DFT results

A Si atom (bonded to 1 O at 1.61 Å, 1 S at 2.12 Å and 2 Si at 2.29 to 2.30 Å; bonded to the added S; 2.7 Å into the Si from the interface) at a regular Si-Si bond with added S (charge 0; 1.5 Å into the Si from the interface) in a stack of SiO2 on Si(001) (model 3) was studied in hybrid DFT (HSE06) (remark: one small model of the interface), where its intrinsic-atomic-orbital (IAO) charge of Si (ground state) equals 0.74 e.